DFT results

## monoclinic Zn5Pd6Fe [C2/m]
HISS results
net spin moment: 0.32 μB/atom

## tetragonal Co3Ir2 [I4/mmm], (110) face, 3.7 Å thin film
DFT-r2SCAN results
net spin moment: 1.65 μB/atom

## monoclinic ErNa3Cl6 [P21/c], (010) face, 3.6 Å thin film
r2SCAN+SOC results
net spin moment: 0.30 μB/atom

## tetragonal PtCo3Fe3 [I4mm]
DFT-r2SCAN results
remark: doubtful: the cells may differ in a second way, such as a distortion that only some of them made, so their differences needn't come from the stated change
net spin moment: 2.13 μB/atom

## tetragonal PtCo3 [I4/mmm], (100) face, 7.2 Å thin film
DFT-PBEsol results
net spin moment: 1.47 μB/atom

## tetragonal Pt2FeW [I4/mmm], (100) face, 7.5 Å thin film
DFT-HSE06 results
net spin moment: 0.63 μB/atom

## BaFe2H6 [P6/mmm], (10-11) surface, 9.2 Å film
HISS results
net spin moment: 0.62 μB/atom

## MgFeAlO4 [Imma]
optB88-vdW results
remark: not the ground state
net spin moment: 0.71 μB/atom
lab value: MgFeAlO4 (spinel, Fd-3m): saturation moment per atom 0.043 μB

## tetragonal U2O2Te [I4/mmm], (101) face, 7.4 Å thin film
PBEsol+SOC results
net spin moment: 1.05 μB/atom

## monoclinic CuNi5Co4 [Cm]
DFT-PBEsol results
net spin moment: 0.96 μB/atom

## Ru2CoNi3 [P3m1], (11-20) surface, 5.2 Å film
DFT-r2SCAN results
net spin moment: 0.83 μB/atom

## double perovskite CoFeLa2O6 [R-3], (11-20) face, 10.9 Å thin film
DFT-r2SCAN results
net spin moment: 0.60 μB/atom

## rhombohedral Al2CoTi [R-3m], (11-20) face, 5.5 Å thin film
DFT-r2SCAN results
net spin moment: 0.54 μB/atom

## tetragonal FeCrNbTa [P4mm], (110) face, 8.6 Å thin film
DFT-HSE06 results
net spin moment: 0.63 μB/atom

## rhombohedral Fe7Zr6 [R-3m]
DFT-PBEsol results
net spin moment: 0.63 μB/atom

## hexagonal Al5V [P6322], (10-10) face, 8.4 Å thin film
DFT-HSE06 results
net spin moment: 0.35 μB/atom

## Co2Cu2Al [I4/mmm]
DFT-r2SCAN results
net spin moment: 0.56 μB/atom

## Fe6ZrGe4 [R-3m], (0001) surface, 13.1 Å film
DFT-PBEsol results
remark: not the ground state
net spin moment: 1.05 μB/atom

## hexagonal NiPtCo4 [P6/mmm], (11-20) face, 4.0 Å thin film
DFT-r2SCAN results
net spin moment: 1.53 μB/atom

## monoclinic Ga2Cr2Se5S [Cm]
optB88-vdW results
net spin moment: 0.60 μB/atom

## trigonal RhLiRbF6 [P312]
HLE16 results
net spin moment: 0.11 μB/atom

## MnCo4Ni4 [I4/mmm], (100) surface, 11.1 Å film
DFT-r2SCAN results
net spin moment: 1.56 μB/atom

## NiAgF2 [R-3m], (11-20) surface, 5.8 Å film
DFT-r2SCAN results
net spin moment: 0.48 μB/atom

## tetragonal Al5Mn2Sc [I4/mmm], (100) face, 9.8 Å thin film
DFT-PBEsol results
net spin moment: 0.67 μB/atom

## monoclinic Mn2TiS6 [C2/m], two-dimensional structure, 1L
rVV10 results
net spin moment: 0.65 μB/atom

## VTe4 [P4/nbm], sheet, 2 layers
HSE06+D3(BJ) results
net spin moment: 0.26 μB/atom

## cubic RhMnTe [F-43m]
r2SCAN+SOC results
net spin moment: 1.36 μB/atom

## cubic GaCoRhNb [F-43m], (110) face, 4.3 Å thin film
DFT-r2SCAN results
net spin moment: 0.01 μB/atom

## rhombohedral Co3Ti [R-3m], (0001) face, 12.3 Å thin film
BEEF-vdW results
remark: doubtful
net spin moment: 0.68 μB/atom

## orthorhombic NiCo3Ca4O4 [Fmmm]
HISS results
net spin moment: 0.25 μB/atom

## tetragonal PtCo [P4/nmm]
HSE12s results
remark: doubtful: the cells may be in different spin or electronic states, so their differences needn't come from the stated change
net spin moment: 1.29 μB/atom
lab value: PtCo (CuAu type, P4/mmm): saturation moment per atom 1 μB (0 K, ordered state)

## Zr3Mn2Au [P4/mmm], (110) surface, 6.7 Å film
DFT-HSE06 results
net spin moment: 0.61 μB/atom